DFT results

r²SCAN predicts that HfNiSi3 in Cmmm has a current spin polarisation (positive for majority spin) of 0.0 %, a smallest principal plasma frequency of 2.30 eV, a plasma frequency maximized over polarization directions of 4.00 eV, a ρλ figure of merit of 27.5 10⁻¹⁶ Ω m², a best-axis ρλ product of 20.6 10⁻¹⁶ Ω m² and a product of bulk resistivity and mean free path along the least favourable axis of 51.9 10⁻¹⁶ Ω m². r2SCAN+rVV10 gives SrAg2 in Imma, orthorhombic a current spin polarisation (positive for majority spin) of 0.0 %, an rms group velocity of electrons at the Fermi energy of 7.64 10⁵ m/s, a smallest principal plasma frequency of 4.11 eV, a ρλ figure of merit of 18.9 10⁻¹⁶ Ω m², a best-axis ρλ product of 15.9 10⁻¹⁶ Ω m² and a product of bulk resistivity and mean free path along the least favourable axis of 22.8 10⁻¹⁶ Ω m². r²SCAN gives ScTcB2 in Pnma a current spin polarisation (positive for majority spin) of 0.0 %, a smallest principal plasma frequency of 0.83 eV, a plasma frequency maximized over polarization directions of 1.38 eV, a ρλ figure of merit of 107.6 10⁻¹⁶ Ω m², a best-axis ρλ product of 73.6 10⁻¹⁶ Ω m² and a product of bulk resistivity and mean free path along the least favourable axis of 170.8 10⁻¹⁶ Ω m². r²SCAN gives LaCu3SbS2 in Ama2 a current spin polarisation (positive for majority spin) of 0.0 %, a smallest principal plasma frequency of 0.89 eV, a plasma frequency maximized over polarization directions of 3.90 eV, a ρλ figure of merit of 54.1 10⁻¹⁶ Ω m², a best-axis ρλ product of 25.8 10⁻¹⁶ Ω m² and a product of bulk resistivity and mean free path along the least favourable axis of 263.4 10⁻¹⁶ Ω m². r²SCAN gives Zr3In4 in P4/mbm, tetragonal a current spin polarisation (positive for majority spin) of 0.0 %, a smallest principal plasma frequency of 2.28 eV, a plasma frequency maximized over polarization directions of 2.39 eV, a ρλ figure of merit of 25.3 10⁻¹⁶ Ω m², a best-axis ρλ product of 24.7 10⁻¹⁶ Ω m² and a product of bulk resistivity and mean free path along the least favourable axis of 26.6 10⁻¹⁶ Ω m². r2SCAN+rVV10 gives Sr2Hg2Te in R-3m, rhombohedral a current spin polarisation (positive for majority spin) of 0.0 %, an rms group velocity of electrons at the Fermi energy of 5.44 10⁵ m/s, a smallest principal plasma frequency of 2.97 eV, a ρλ figure of merit of 32.6 10⁻¹⁶ Ω m², a best-axis ρλ product of 31.7 10⁻¹⁶ Ω m² and a product of bulk resistivity and mean free path along the least favourable axis of 34.8 10⁻¹⁶ Ω m². r2SCAN+rVV10 predicts that Nb8Pd in Fmmm has a current spin polarisation (positive for majority spin) of 0.0 %, an rms group velocity of electrons at the Fermi energy of 4.95 10⁵ m/s, a smallest principal plasma frequency of 4.00 eV, a ρλ figure of merit of 6.9 10⁻¹⁶ Ω m², a best-axis ρλ product of 4.4 10⁻¹⁶ Ω m² and a product of bulk resistivity and mean free path along the least favourable axis of 14.8 10⁻¹⁶ Ω m². r²SCAN predicts that PdBe12 in I4/mmm has a current spin polarisation (positive for majority spin) of 0.0 %, a smallest principal plasma frequency of 3.60 eV, a plasma frequency maximized over polarization directions of 4.65 eV, a ρλ figure of merit of 20.8 10⁻¹⁶ Ω m², a ρ₀λ in the most favourable transport direction of 15.6 10⁻¹⁶ Ω m² and a product of bulk resistivity and mean free path along the least favourable axis of 25.0 10⁻¹⁶ Ω m².